## PdPt2Ti2 (P4/mbm, No. 127), neutral H interstitial (H_{i}), pure-element reservoirs, 30-atom supercell
DFT (PBEsol) results
defect formation energy: -0.1 eV

## Sc2Ti2BiSb (I4mm), neutral Sb vacancy, 30-atom cell, from the pure elements
DFT (r2SCAN) results
defect formation energy: 4.5 eV

## AsPSc2 (R-3m, No. 166), neutral Li interstitial (Li_{i}), pure-element reservoirs, 28-atom supercell
DFT (PBEsol) results
defect formation energy: 0.6 eV

## Au2Ca (Imma, No. 74), neutral Ca vacancy (V_{Ca}), supercell of 24 atoms, under calcium-rich conditions
PET-OMat-S (machine-learned potential) results
defect formation energy: 2.9 eV

## GeO8Zr3 (I-42m, No. 121), neutral O self-interstitial (O_{i}), pure-element reservoirs, 24-atom supercell
DFT (r2SCAN) results
defect formation energy: 2.3 eV

## SrZnSb2 (I4/mmm), neutral Sr vacancy, 40-atom cell, from the pure elements
optB88-vdW results
remark: doubtful: it includes the strain energy of another functional's geometry
defect formation energy: 3.4 eV

## CoIr4Ru4 (I4/mmm, No. 139), neutral Ir vacancy (V_{Ir}), pure-element reservoirs, 27-atom supercell
DFT (PBEsol) results
defect formation energy: 2.9 eV

## BrH3S (R3m, No. 160), neutral H vacancy (V_{H}), pure-element reservoirs, 35-atom supercell
SCAN+rVV10 results
remark: doubtful: it includes the strain energy of another functional's geometry
defect formation energy: 1.2 eV

## LiRuO3 (C2/m), neutral Ru-on-Li antisite, 30-atom cell, from the pure elements
MACE-MPA-0 (machine-learned potential) results
defect formation energy: 1.8 eV

## MoS8TaW2 (P1, No. 1), neutral S-on-W antisite (S_{W}) (site 1 of 2), pure-element reservoirs, 24-atom supercell
r²SCAN+D3(BJ) results
defect formation energy: 4.8 eV

## Pd4Ti4Zn (I4/mmm, No. 139), neutral Pd vacancy (V_{Pd}), pure-element reservoirs, 27-atom supercell
DFT (LDA) results
remark: doubtful: it includes the strain energy of another functional's geometry
defect formation energy: 2.7 eV

## Zr2IrCo3 (R-3m), neutral Zr vacancy, 24-atom cell, from the pure elements
MACE-MPA-0 (machine-learned potential) results
defect formation energy: 2.3 eV